Simulation summary

Formula, Method, Energy relative to the initial configuration [eV]
"Si: silicon with 1 B added and 3 Si removed, structure 01b5e6", r2SCAN, -2.44